Relaxed structures from a DFT study of these cases:
- tetraisopropoxohafnium adsorbed on a full inhibitor layer of acetic acid (bound by AcOH + OH* → C2H3O2* + H2O; 6.7 per nm²) on amorphous HfO2 with 6.7 OH per nm²
- the reaction [C2H3O2]* + Hf(OiPr)4 → OiPr* + [C2H3O2]Hf(OiPr)3* (Hf(OiPr)4 = tetraisopropoxohafnium) at a full inhibitor layer of acetic acid (bound by AcOH + OH* → C2H3O2* + H2O; 6.7 per nm²) on amorphous HfO2 with 6.7 OH per nm²
- tetraisopropoxohafnium adsorbed on a full inhibitor layer of acetic acid (bound by AcOH + OH* → C2H3O2* + H2O; 6.7 per nm²), less one molecule per cell, on amorphous HfO2 with 6.7 OH per nm²
- the reaction O-H* + Hf(OiPr)4 → O-Hf(OiPr)3* + iPrOH (Hf(OiPr)4 = tetraisopropoxohafnium) at a full inhibitor layer of acetic acid (bound by AcOH + OH* → C2H3O2* + H2O; 6.7 per nm²), less one molecule per cell, on amorphous HfO2 with 6.7 OH per nm²
- the reaction [C2H3O2]* + Hf(OiPr)4 → OiPr* + [C2H3O2]Hf(OiPr)3* (Hf(OiPr)4 = tetraisopropoxohafnium) at a full inhibitor layer of acetic acid (bound by AcOH + OH* → C2H3O2* + H2O; 6.7 per nm²), less one molecule per cell, on amorphous HfO2 with 6.7 OH per nm²

They can include metastable forms and reference structures, such as a clean host or a free molecule. Learned potentials proposed many of the starting structures, and made any amorphous part.

A slab (C14H28Hf28O70), relaxed in r2SCAN+rVV10 with the first 49 atoms held:
140
Lattice="11.0452 0 0 -0.3012 10.8186 0 0 0 30" pbc="T T F"
H 3.936 6.808 6
O 4.147 7.473 6.655
H 0.503 1.544 7.021
H 2.618 3.776 7.005
O 1.034 0.885 7.479
O 1.971 3.436 7.627
H 6.892 8.544 7.691
O 1.544 9.102 7.87
O 9.528 8.735 8.066
Hf 3.057 7.979 8.209
H 4.377 10.627 8.22
O 2.018 6.307 8.3
O 4.565 9.685 8.312
O 6.901 8.257 8.61
Hf -0.088 9.996 8.559
O 10.165 4.413 8.75
Hf 2.333 1.742 8.914
O 4.261 1.958 8.916
Hf 1.026 4.792 8.981
H 6.879 6.044 8.958
O 9.872 0.572 9.287
O 6.962 5.309 9.578
O 7.571 2.533 9.751
Hf 8.725 8.243 9.782
O 1.72 0.124 9.932
Hf 5.617 9.168 10.042
O 1.548 3.061 10.13
Hf 8.717 4.309 10.109
O 3.958 7.954 10.117
Hf 5.618 2.347 10.356
O 9.403 6.454 10.389
O 10.53 9.066 10.431
O 5.564 0.263 10.567
Hf 8.797 1.012 10.78
O 7.66 9.826 10.836
O 0.983 5.385 10.872
O 5.046 4.194 10.951
O 6.887 7.56 10.973
O 9.74 2.813 11.216
Hf 6.206 5.764 11.69
O 1.466 8.172 11.661
Hf 0.733 10.249 11.7
Hf -0.152 6.857 11.828
Hf 0.517 3.438 11.92
O 7.726 4.499 11.956
O 4.279 2.079 12.061
O 6.846 1.814 12.203
Hf 3.387 7.977 12.179
O 5.192 9.052 12.168
O 9.976 0.176 12.213
O 1.001 1.496 12.329
O 4.173 6.111 12.334
O 2.8 10.162 12.546
O 10.298 5.014 12.574
Hf 5.198 0.303 12.662
Hf 4.012 3.999 12.678
O 9.395 8.092 12.785
Hf 7.39 8.68 12.781
O 2.134 3.883 13.328
O 6.76 6.822 13.468
O 6.681 10.456 13.508
Hf 7.349 3.117 13.691
O 5.605 4.131 13.742
O 0.401 9.894 13.684
Hf 10.717 1.048 13.931
O 0.431 6.82 13.898
O 8.773 1.706 14.221
O 10.955 3.096 14.223
O 3.004 8.108 14.228
O 4.299 0.376 14.533
Hf 10.234 5.083 14.543
Hf 2.209 10.048 14.629
O 8.258 4.632 14.792
Hf 10.118 8.603 14.86
O 7.927 8.742 14.87
O 1.554 1.166 15.041
Hf 7.927 0.118 15.22
O 6.481 1.818 15.252
Hf 1.769 3.175 15.257
O 9.626 10.559 15.294
O 3.398 5.537 15.445
Hf 7.411 6.6 15.389
O 9.423 6.73 15.383
Hf 1.853 6.846 15.391
O 0.82 4.999 15.754
O 0.987 8.674 15.761
O 3.777 2.891 15.996
O 5.663 7.863 16.066
O 5.803 10.071 16.213
Hf 4.894 1.205 16.263
O 6.248 5.204 16.519
C 5.675 8.898 16.748
O 3.03 10.367 16.683
Hf 4.306 4.7 16.934
O 9.693 8.618 17.117
H 6.846 4.744 17.186
O 8.205 0.628 17.29
O 1.071 2.754 17.26
O 7.92 7.265 17.41
H 0.722 0.174 17.636
O 1.965 7.048 17.573
C 2.808 0.143 17.725
C 8.918 7.938 17.823
O 6.188 1.239 18.032
O 2.523 4.195 18.127
H 1.063 9.438 18.092
C 7.41 0.979 18.205
O 3.463 1.09 18.195
C 1.535 3.419 18.227
O 3.975 6.351 18.23
C 5.582 8.875 18.244
C 1.195 10.508 18.243
C 2.843 6.881 18.451
O 5.227 3.78 18.605
O 7.428 4.124 18.597
H 5.537 7.86 18.617
H 6.466 9.379 18.639
H 4.719 9.46 18.568
C 6.363 3.917 19.194
C 9.18 7.878 19.308
H 1.075 10.817 19.28
H 9.683 6.93 19.513
C 7.983 1.072 19.589
H 0.295 2.381 19.625
C 0.845 3.316 19.552
H 0.125 4.138 19.614
H 9.825 8.696 19.623
H 8.729 0.291 19.73
H 8.483 2.039 19.671
C 2.557 7.318 19.855
H 1.613 7.851 19.922
H 8.244 7.873 19.866
H 3.376 7.937 20.223
H 7.203 1.013 20.344
H 1.562 3.42 20.364
H 2.528 6.422 20.48
C 6.309 3.839 20.698
H 5.761 2.946 20.998
H 7.303 3.851 21.135
H 5.74 4.698 21.06

A slab (C14H28Hf28O70), relaxed in r2SCAN+rVV10 with the first 49 atoms held:
140
Lattice="11.0452 0 0 -0.3012 10.8186 0 0 0 30" pbc="T T F"
H 3.936 6.808 6
O 4.147 7.473 6.655
H 0.503 1.544 7.021
H 2.618 3.776 7.005
O 1.034 0.885 7.479
O 1.971 3.436 7.627
H 6.892 8.544 7.691
O 1.544 9.102 7.87
O 9.528 8.735 8.066
Hf 3.057 7.979 8.209
H 4.377 10.627 8.22
O 2.018 6.307 8.3
O 4.565 9.685 8.312
O 6.901 8.257 8.61
Hf -0.088 9.996 8.559
O 10.165 4.413 8.75
Hf 2.333 1.742 8.914
O 4.261 1.958 8.916
Hf 1.026 4.792 8.981
H 6.879 6.044 8.958
O 9.872 0.572 9.287
O 6.962 5.309 9.578
O 7.571 2.533 9.751
Hf 8.725 8.243 9.782
O 1.72 0.124 9.932
Hf 5.617 9.168 10.042
O 1.548 3.061 10.13
Hf 8.717 4.309 10.109
O 3.958 7.954 10.117
Hf 5.618 2.347 10.356
O 9.403 6.454 10.389
O 10.53 9.066 10.431
O 5.564 0.263 10.567
Hf 8.797 1.012 10.78
O 7.66 9.826 10.836
O 0.983 5.385 10.872
O 5.046 4.194 10.951
O 6.887 7.56 10.973
O 9.74 2.813 11.216
Hf 6.206 5.764 11.69
O 1.466 8.172 11.661
Hf 0.733 10.249 11.7
Hf -0.152 6.857 11.828
Hf 0.517 3.438 11.92
O 7.726 4.499 11.956
O 4.279 2.079 12.061
O 6.846 1.814 12.203
Hf 3.387 7.977 12.179
O 5.192 9.052 12.168
O 9.959 0.154 12.213
O 0.987 1.48 12.328
O 4.174 6.11 12.339
O 10.294 5.021 12.566
O 2.807 10.178 12.556
Hf 5.179 0.301 12.672
Hf 4.024 3.999 12.697
O 9.4 8.085 12.788
Hf 7.402 8.685 12.771
O 2.134 3.859 13.308
O 6.776 6.821 13.449
O 6.671 10.45 13.521
Hf 7.376 3.125 13.661
O 5.633 4.111 13.741
O 0.407 9.864 13.697
Hf 10.673 1.024 13.921
O 0.447 6.82 13.893
O 10.904 3.082 14.16
O 3.027 8.148 14.222
O 8.742 1.685 14.263
Hf 10.262 5.093 14.532
O 4.283 0.463 14.55
Hf 2.217 10.063 14.647
O 8.273 4.643 14.776
Hf 10.149 8.595 14.896
O 7.936 8.715 14.866
O 1.477 1.115 15.045
Hf 1.725 3.104 15.205
Hf 7.883 0.084 15.252
O 6.499 1.826 15.32
O 9.596 10.543 15.297
O 3.544 5.637 15.399
Hf 7.437 6.649 15.365
O 9.449 6.726 15.4
Hf 1.916 6.826 15.363
O 0.897 4.954 15.676
O 1.034 8.632 15.817
O 3.632 2.962 15.976
O 5.669 7.766 16.011
O 5.741 9.988 16.153
Hf 4.852 1.34 16.295
O 6.262 5.151 16.5
C 5.471 8.831 16.64
O 2.99 10.513 16.687
H 8.38 3.103 16.96
Hf 3.938 4.85 17.121
O 9.651 8.662 17.107
O 0.905 2.758 17.209
C 6.576 4.154 17.226
O 8.11 0.462 17.38
O 7.894 7.288 17.41
O 2.389 6.602 17.466
H 0.661 0.115 17.633
O 5.609 3.444 17.642
C 7.973 3.856 17.64
H 8.599 4.746 17.602
C 2.749 0.246 17.743
C 8.842 8.04 17.825
H 3.974 8.183 17.992
C 4.911 8.736 18.021
O 6.048 0.943 18.095
H 1.107 9.455 18.15
O 3.354 1.217 18.224
C 1.345 3.303 18.248
O 0.302 6.379 18.231
C 7.262 0.688 18.292
O 2.396 4.016 18.28
C 1.163 10.536 18.263
C 1.474 6.618 18.441
H 4.783 9.706 18.489
H 7.964 3.436 18.646
H 5.592 8.102 18.593
O 4.688 5.785 18.72
H 1.313 0.042 19.291
H 5.347 5.405 19.303
C 8.98 8.165 19.318
H 10.862 2.392 19.433
C 0.596 3.143 19.532
H 9.509 9.08 19.578
C 7.727 0.633 19.719
H 9.58 7.315 19.651
H 8.811 0.692 19.779
H 0.147 4.11 19.771
C 2.013 6.962 19.798
H 2.418 7.977 19.781
H 8.007 8.119 19.805
H 2.849 6.302 20.029
H 7.104 10.498 20.144
H 7.25 1.422 20.299
H 1.288 2.887 20.334
H 1.223 6.897 20.543

A slab (C26H56Hf29O74), relaxed in r2SCAN+rVV10 with the first 49 atoms held:
185
Lattice="11.0452 0 0 -0.3012 10.8186 0 0 0 35" pbc="T T F"
H 3.936 6.808 6
O 4.147 7.473 6.655
H 0.503 1.544 7.021
H 2.618 3.776 7.005
O 1.034 0.885 7.479
O 1.971 3.436 7.627
H 6.892 8.544 7.691
O 1.544 9.102 7.869
O 9.528 8.735 8.066
Hf 3.057 7.979 8.209
H 4.377 10.627 8.22
O 2.018 6.307 8.3
O 4.565 9.685 8.311
O 6.901 8.257 8.61
Hf -0.088 9.996 8.559
O 10.165 4.413 8.75
Hf 2.333 1.742 8.914
O 4.261 1.958 8.916
Hf 1.026 4.792 8.981
H 6.879 6.044 8.958
O 9.872 0.572 9.287
O 6.962 5.309 9.578
O 7.571 2.533 9.751
Hf 8.725 8.243 9.782
O 1.72 0.124 9.932
Hf 5.617 9.168 10.042
O 1.548 3.061 10.13
Hf 8.717 4.309 10.109
O 3.958 7.954 10.117
Hf 5.618 2.347 10.356
O 9.403 6.454 10.389
O 10.53 9.066 10.431
O 5.564 0.263 10.567
Hf 8.797 1.012 10.78
O 7.66 9.826 10.836
O 0.983 5.385 10.872
O 5.046 4.194 10.951
O 6.887 7.56 10.973
O 9.74 2.813 11.216
Hf 6.206 5.764 11.69
O 1.466 8.172 11.661
Hf 0.733 10.249 11.7
Hf -0.152 6.857 11.828
Hf 0.517 3.438 11.92
O 7.726 4.499 11.956
O 4.279 2.079 12.061
O 6.846 1.814 12.203
Hf 3.387 7.977 12.179
O 5.192 9.052 12.168
O 9.966 0.155 12.207
O 0.992 1.484 12.33
O 4.173 6.109 12.341
O 10.295 5.023 12.571
O 2.809 10.179 12.555
Hf 5.178 0.3 12.673
Hf 4.028 3.994 12.691
O 9.4 8.083 12.782
Hf 7.401 8.678 12.772
O 2.14 3.869 13.311
O 6.784 6.812 13.448
O 6.673 10.449 13.513
Hf 7.372 3.125 13.666
O 0.409 9.862 13.695
O 5.625 4.111 13.751
Hf 10.669 1.024 13.918
O 0.444 6.825 13.899
O 10.901 3.082 14.152
O 3.023 8.153 14.219
O 8.741 1.686 14.257
O 4.274 0.482 14.548
Hf 10.26 5.094 14.537
Hf 2.217 10.066 14.647
O 8.263 4.639 14.792
Hf 10.149 8.591 14.893
O 7.941 8.715 14.857
O 1.466 1.109 15.047
Hf 7.882 0.081 15.244
Hf 1.726 3.094 15.192
O 6.497 1.826 15.307
O 9.595 10.543 15.289
Hf 7.427 6.643 15.375
O 9.442 6.724 15.401
Hf 1.918 6.831 15.376
O 3.577 5.709 15.499
O 0.912 4.949 15.662
O 1.041 8.638 15.821
O 5.668 7.779 15.945
O 3.606 2.97 15.996
O 5.728 9.997 16.13
Hf 4.855 1.362 16.294
O 6.246 5.192 16.6
C 5.448 8.831 16.59
O 2.985 10.55 16.691
H 8.352 3.089 16.962
O 9.668 8.669 17.09
O 0.899 2.779 17.189
Hf 3.931 4.855 17.197
C 6.56 4.15 17.264
O 8.093 0.441 17.367
O 7.876 7.341 17.389
O 2.262 6.587 17.502
O 5.591 3.405 17.614
H 8.577 4.722 17.649
H 0.659 0.089 17.674
C 7.952 3.828 17.661
C 2.75 0.25 17.761
C 8.835 8.074 17.806
H 3.947 8.12 17.915
C 4.868 8.702 17.954
O 6.034 0.912 18.098
H 1.142 9.428 18.137
C 1.236 3.355 18.244
O 0.17 6.285 18.23
C 7.243 0.623 18.287
O 3.345 1.219 18.262
C 1.178 10.507 18.282
O 2.351 3.969 18.389
C 1.33 6.584 18.446
H 4.704 9.658 18.438
H 5.565 8.102 18.542
H 7.928 3.397 18.661
O 4.586 5.64 18.867
H 10.458 3.952 19.06
C 8.96 8.209 19.296
H 1.034 10.793 19.323
C 0.266 3.351 19.379
H 10.958 2.336 19.565
H 9.579 7.374 19.63
H 9.467 9.137 19.557
C 7.694 0.447 19.704
H 8.778 0.496 19.781
C 1.801 6.969 19.823
H 2.805 7.388 19.811
H 7.985 8.133 19.776
H 3.179 3.981 20.006
H 7.063 10.275 20.031
H 4.91 1.892 20.182
H 0.682 3.789 20.28
H 9.1 5.351 20.256
H 1.089 7.675 20.255
H 7.215 1.18 20.35
H 2.38 1.744 20.531
O 7.089 5.165 20.481
H 1.799 6.077 20.456
Hf 5.248 5.729 20.747
H 4.497 10.255 20.708
H 8.586 2.981 20.793
O 3.57 4.181 20.883
O 5.193 7.682 20.92
H 3.043 9.271 20.907
C 8.377 5.123 21.055
C 5.016 2.268 21.203
H 5.862 2.961 21.237
C 3.925 9.655 21.419
C 2.518 2.091 21.558
C 8.663 3.726 21.587
C 3.751 2.959 21.66
H 8.309 7.159 21.778
H 5.249 1.43 21.861
H 1.631 2.631 21.891
H 9.67 3.67 22.009
C 4.774 8.524 21.973
H 6.605 9.662 22.084
H 2.636 1.214 22.195
C 8.523 6.16 22.158
H 3.594 10.302 22.233
H 7.946 3.472 22.371
H 9.538 6.154 22.565
H 3.865 3.316 22.68
O 5.118 5.457 22.711
H 4.158 7.938 22.671
C 5.978 9.05 22.738
H 7.817 5.942 22.962
H 6.578 8.221 23.113
H 5.665 9.664 23.588
H 5.758 3.143 23.835
C 4.861 5.112 24.039
H 3.826 4.733 24.124
C 5.815 4.011 24.495
H 6.842 4.383 24.475
H 4.276 7.105 24.657
H 5.99 6.736 24.897
C 4.979 6.326 24.952
H 5.585 3.689 25.513
H 4.773 6.05 25.989

A slab (C23H48Hf29O73), relaxed in r2SCAN+rVV10 with the first 49 atoms held:
173
Lattice="11.0452 0 0 -0.3012 10.8186 0 0 0 35" pbc="T T F"
H 3.936 6.808 6
O 4.147 7.473 6.655
H 0.503 1.544 7.021
H 2.618 3.776 7.005
O 1.034 0.885 7.479
O 1.971 3.436 7.627
H 6.892 8.544 7.691
O 1.544 9.102 7.869
O 9.528 8.735 8.066
Hf 3.057 7.979 8.209
H 4.377 10.627 8.22
O 2.018 6.307 8.3
O 4.565 9.685 8.311
O 6.901 8.257 8.61
Hf -0.088 9.996 8.559
O 10.165 4.413 8.75
Hf 2.333 1.742 8.914
O 4.261 1.958 8.916
Hf 1.026 4.792 8.981
H 6.879 6.044 8.958
O 9.872 0.572 9.287
O 6.962 5.309 9.578
O 7.571 2.533 9.751
Hf 8.725 8.243 9.782
O 1.72 0.124 9.932
Hf 5.617 9.168 10.042
O 1.548 3.061 10.13
Hf 8.717 4.309 10.109
O 3.958 7.954 10.117
Hf 5.618 2.347 10.356
O 9.403 6.454 10.389
O 10.53 9.066 10.431
O 5.564 0.263 10.567
Hf 8.797 1.012 10.78
O 7.66 9.826 10.836
O 0.983 5.385 10.872
O 5.046 4.194 10.951
O 6.887 7.56 10.973
O 9.74 2.813 11.216
Hf 6.206 5.764 11.69
O 1.466 8.172 11.661
Hf 0.733 10.249 11.7
Hf -0.152 6.857 11.828
Hf 0.517 3.438 11.92
O 7.726 4.499 11.956
O 4.279 2.079 12.061
O 6.846 1.814 12.203
Hf 3.387 7.977 12.179
O 5.192 9.052 12.168
O 9.962 0.155 12.211
O 0.989 1.482 12.33
O 4.175 6.109 12.34
O 10.295 5.022 12.569
O 2.807 10.178 12.554
Hf 5.18 0.301 12.672
Hf 4.025 3.997 12.697
O 9.4 8.084 12.789
Hf 7.402 8.681 12.771
O 2.134 3.864 13.308
O 6.779 6.818 13.452
O 6.676 10.45 13.514
Hf 7.378 3.126 13.659
O 5.633 4.111 13.743
O 0.407 9.864 13.697
Hf 10.672 1.024 13.921
O 0.447 6.822 13.896
O 10.902 3.083 14.16
O 3.025 8.15 14.221
O 8.743 1.687 14.262
O 4.275 0.474 14.543
Hf 10.263 5.095 14.535
Hf 2.217 10.066 14.645
O 8.272 4.645 14.778
Hf 10.149 8.595 14.897
O 7.935 8.713 14.866
O 1.471 1.113 15.049
Hf 7.881 0.084 15.248
Hf 1.724 3.103 15.203
O 6.5 1.821 15.309
O 9.594 10.543 15.295
O 3.56 5.661 15.414
Hf 7.438 6.646 15.37
O 9.449 6.726 15.404
Hf 1.915 6.83 15.366
O 0.903 4.955 15.674
O 1.036 8.633 15.819
O 3.628 2.971 15.957
O 5.665 7.76 16.009
O 5.727 9.985 16.12
Hf 4.852 1.355 16.287
O 6.272 5.15 16.528
C 5.462 8.835 16.621
O 2.993 10.517 16.683
H 8.381 3.085 16.923
Hf 3.964 4.864 17.123
O 9.662 8.664 17.099
O 0.941 2.764 17.22
C 6.579 4.126 17.223
O 8.086 0.419 17.384
O 7.891 7.31 17.413
O 2.366 6.593 17.48
O 5.604 3.402 17.597
C 7.969 3.808 17.633
H 8.593 4.702 17.642
H 0.668 0.019 17.669
C 2.755 0.234 17.746
C 8.849 8.051 17.822
C 4.933 8.758 18.014
O 6.025 0.915 18.092
H 4.111 8.048 18.062
O 3.343 1.218 18.222
O 0.277 6.347 18.235
H 1.185 9.402 18.203
C 7.227 0.611 18.294
C 1.395 3.283 18.265
O 2.445 4.002 18.302
C 1.197 10.487 18.294
C 1.451 6.579 18.447
H 4.664 9.722 18.426
H 7.942 3.358 18.623
H 5.741 8.33 18.613
O 4.752 5.745 18.724
H 1.35 0.004 19.319
C 9.006 8.175 19.312
H 10.845 2.44 19.411
C 0.679 3.062 19.559
H 9.651 7.351 19.623
H 9.501 9.111 19.566
C 7.655 0.432 19.72
H 8.733 0.541 19.824
C 1.976 6.851 19.83
H 2.789 7.576 19.814
H 8.048 8.083 19.824
H 0.386 4.033 19.965
H 7.08 10.236 20.022
H 4.014 2.83 20.167
H 2.379 5.918 20.235
H 1.364 2.593 20.267
H 9.278 5.23 20.314
H 7.119 1.126 20.365
Hf 5.468 5.901 20.497
H 1.166 7.192 20.473
O 7.261 5.165 20.552
H 8.617 2.888 20.753
H 4.819 10.366 20.949
H 3.34 9.399 21
C 8.545 5.018 21.107
O 5.446 7.759 21.091
C 4.126 2.608 21.229
H 3.56 1.698 21.44
H 5.182 2.406 21.434
C 8.734 3.586 21.581
C 4.189 9.746 21.592
O 4.336 4.943 21.726
H 2.579 3.936 21.9
H 8.567 7.027 21.909
H 9.727 3.442 22.013
C 3.651 3.767 22.088
C 4.98 8.574 22.15
C 8.747 6.006 22.246
H 7.986 3.345 22.342
H 6.848 9.625 22.374
H 3.809 10.368 22.405
H 9.764 5.944 22.642
H 4.312 7.971 22.786
C 6.159 9.04 22.989
H 8.048 5.782 23.058
H 6.702 8.186 23.396
C 3.849 3.505 23.571
H 4.907 3.328 23.777
H 5.823 9.665 23.82
H 3.283 2.627 23.89
H 3.522 4.364 24.159

A slab (C14H28Hf28O70), relaxed in r2SCAN+rVV10 with the first 49 atoms held:
140
Lattice="11.0452 0 0 -0.3012 10.8186 0 0 0 30" pbc="T T F"
H 3.936 6.808 6
O 4.147 7.473 6.655
H 0.503 1.544 7.021
H 2.618 3.776 7.005
O 1.034 0.885 7.479
O 1.971 3.436 7.627
H 6.892 8.544 7.691
O 1.544 9.102 7.87
O 9.528 8.735 8.066
Hf 3.057 7.979 8.209
H 4.377 10.627 8.22
O 2.018 6.307 8.3
O 4.565 9.685 8.312
O 6.901 8.257 8.61
Hf -0.088 9.996 8.559
O 10.165 4.413 8.75
Hf 2.333 1.742 8.914
O 4.261 1.958 8.916
Hf 1.026 4.792 8.981
H 6.879 6.044 8.958
O 9.872 0.572 9.287
O 6.962 5.309 9.578
O 7.571 2.533 9.751
Hf 8.725 8.243 9.782
O 1.72 0.124 9.932
Hf 5.617 9.168 10.042
O 1.548 3.061 10.13
Hf 8.717 4.309 10.109
O 3.958 7.954 10.117
Hf 5.618 2.347 10.356
O 9.403 6.454 10.389
O 10.53 9.066 10.431
O 5.564 0.263 10.567
Hf 8.797 1.012 10.78
O 7.66 9.826 10.836
O 0.983 5.385 10.872
O 5.046 4.194 10.951
O 6.887 7.56 10.973
O 9.74 2.813 11.216
Hf 6.206 5.764 11.69
O 1.466 8.172 11.661
Hf 0.733 10.249 11.7
Hf -0.152 6.857 11.828
Hf 0.517 3.438 11.92
O 7.726 4.499 11.956
O 4.279 2.079 12.061
O 6.846 1.814 12.203
Hf 3.387 7.977 12.179
O 5.192 9.052 12.168
O 9.975 0.156 12.205
O 0.996 1.485 12.321
O 4.186 6.108 12.339
O 10.299 5.021 12.575
O 2.814 10.172 12.556
Hf 5.185 0.3 12.679
Hf 4.019 3.993 12.707
O 9.403 8.086 12.787
Hf 7.396 8.684 12.77
O 2.119 3.868 13.282
O 6.779 6.817 13.455
O 6.685 10.45 13.507
Hf 7.374 3.117 13.682
O 0.419 9.875 13.684
O 5.611 4.092 13.802
Hf 10.706 1.032 13.914
O 0.445 6.825 13.895
O 8.768 1.689 14.217
O 10.934 3.089 14.188
O 3.021 8.122 14.225
Hf 10.251 5.085 14.543
O 4.332 0.393 14.566
Hf 2.234 10.077 14.637
O 8.281 4.634 14.782
Hf 10.147 8.605 14.864
O 7.948 8.734 14.861
O 1.518 1.134 15.025
Hf 7.928 0.098 15.224
Hf 1.743 3.139 15.21
O 3.416 5.514 15.224
O 6.538 1.798 15.332
O 9.633 10.548 15.282
Hf 7.448 6.642 15.371
O 9.459 6.731 15.409
Hf 1.875 6.851 15.359
O 3.73 2.832 15.748
O 0.851 4.99 15.74
O 1.018 8.66 15.78
O 5.645 7.822 15.967
O 5.787 10.024 16.179
Hf 4.947 1.247 16.35
O 6.318 5.242 16.5
Hf 4.365 4.633 16.63
C 5.58 8.85 16.667
O 3.03 10.423 16.692
H 6.898 4.666 17.048
O 9.725 8.634 17.121
O 1.063 2.705 17.231
O 8.278 0.462 17.319
O 7.891 7.36 17.396
O 2.186 6.972 17.541
H 0.716 0.06 17.662
C 2.807 0.139 17.76
O 5.283 3.101 17.765
C 8.895 8.02 17.821
O 2.652 4.077 17.95
C 5.239 8.749 18.123
H 1.138 9.37 18.133
O 6.259 0.874 18.17
C 1.67 3.309 18.153
O 4.128 6.071 18.152
H 4.152 8.794 18.214
C 7.5 0.692 18.284
O 3.447 1.077 18.266
C 1.213 10.447 18.276
C 3.02 6.635 18.414
H 5.592 7.798 18.506
O 7.237 3.754 18.603
H 5.638 9.59 18.678
C 6.106 3.33 18.776
C 9.069 8.033 19.32
H 1.074 10.755 19.312
H 0.361 2.449 19.614
C 1.205 3.132 19.566
H 9.892 8.681 19.614
H 9.002 0.145 19.706
C 8.11 0.767 19.655
H 9.263 7.011 19.653
H 8.403 1.807 19.819
H 8.141 8.352 19.798
C 2.724 6.915 19.854
H 0.914 4.104 19.968
H 1.838 7.536 19.965
H 4.952 2.17 20.135
C 5.494 3.115 20.127
H 2.036 2.754 20.164
H 4.764 3.915 20.283
H 3.591 7.383 20.322
H 7.388 0.489 20.421
H 2.569 5.956 20.353
H 6.248 3.157 20.908
